With GGA-PBE, we obtain for GaAlP2 (space group P3m1) an atomic volume of 21.0 Å³/atom.